Simulation summary

According to HSE06, the point defect P_Si in α-quartz SiO2 (P3221) (in its lowest form at each charge) (remark: not checked against measurements) has a lowest principal value of the elastic dipole (positive if it expands the crystal) (charge -1, Fermi level at the valence band top) of -4.0 eV, a middle principal value of the elastic dipole (positive if it expands the crystal) (charge -1, Fermi level at the valence band top) of 1.5 eV and a highest principal value of the elastic dipole (positive if it expands the crystal) (charge -1, Fermi level at the valence band top) of 5.9 eV. According to transition-state theory on ωB97M(2)//PBE0-D3(BJ), the gas-phase reaction Mo(OEt)6 + H2O → Mo(OH)(OEt)5 + EtOH (remark: not checked against measurements; the barrier from the reactants' complex may be much higher) has a log10 of the rate per molecule in s⁻¹ under 100 Pa of the co-reactant (200 °C) of -5.5, a log10 of the rate per molecule in s⁻¹ under 100 Pa of the co-reactant (300 °C) of -4.3 and a log10 of the rate per molecule in s⁻¹ under 100 Pa of the co-reactant (400 °C) of -3.4. According to PBEsol, the tetragonal (P42/nmc) phase of Hf0.5Zr0.5O2 doped with Ba on 3.12% of cation sites, with 1.56% of the O sites vacant for charge compensation (clamped to the polar phase's (001) plane at +1% biaxial strain, in its own lowest orientation, one quasi-random Zr16Hf15BaO63 cell) (remark: not checked against measurements; the tetragonal cell is distorted, and is tetragonal only on average) has a mean optical permittivity of 5.25. At the HSE06-D3(BJ)//r2SCAN+rVV10 level, the reaction HfBr3* + F* + HBr(g) → HfBr4* + HF(g) at a top Hf atom (originally bonded to 5 F and 1 O) on amorphous-phase HfO2, θ(F) = 6.7 nm⁻² (1.19 nm² cell) (remark: not checked against measurements; a state may be metastable; one patch of a glass that a learned potential made; the surface is metastable, as it has a lower form) shows a reaction energy of the ligand's uptake of -0.03 eV.